MnTaRb₂F₆ [Fm3̄m]; PBEsol+U; atomic volume 16 Å3/atom